Computed values

crystal, symmetry, case, method, strain energy [meV per atom], "average in-plane normal stress (+ tensile, − compressive) [GPa]"
Ge2N2O, "Cmc21, No. 36", (010)-plane biaxial strain: -2%, PET-OMat-S (machine-learned potential), 7.494, -4.254